Crystal  Space group  System  Functional  Result
Heusler ScCu2In  -  -  DFT (PBE)  compression modulus 97 GPa
BaFeO3 (barium iron oxide)  P63mc  -  r2SCAN+U  formation energy from the elements -2.2 eV atom⁻¹
TiZnGe  P63/mmc  -  DFT (r2SCAN)  density 6.74 g/cc; energy above the convex hull of competing phases 207 meV atom⁻¹; cohesion energy 3.58 eV atom⁻¹; DOS at the Fermi level 0.57 per eV per atom
La-Cu-Ga compound LaCuGa  Pnma  -  DFT (LDA)  cell volume per atom 19 Å³/atom
Mg7Zr3As4Se6  R-3m  -  r2SCAN+rVV10  formation energy from the elements -1.3 eV atom⁻¹
SmBO3  Pnma  -  DFT (PBE)  density 5.99 g/cc; energy above the convex hull of competing phases 31 meV atom⁻¹
Sr2NbO3N  Cmc21  -  hybrid DFT (HSE06)  magnetic moment 0.0 μ_B/atom
cubic rubidium calcium trifluoride  -  ion: F, by: vacancy, directions: 1  r2SCAN (on a learned potential's structures, which DFT didn't relax again where its forces were small, with any size correction from that potential's own relaxations)  Em(V_F) 0.40 eV